{"compound": "substitutional C at the Si site near the interface between SiO2 and the polar faces of 4H-SiC", "system": "in 4H-SiC, 6.4 Å from C-face SiO2/4H-SiC(000-1) interface 2, site coordinated by 4 C", "method": "HSE06", "remark": "one site in one model; shallow levels aren't counted", "thermodynamically stable charge state over the entire 4H-SiC band gap [e]": 0.00}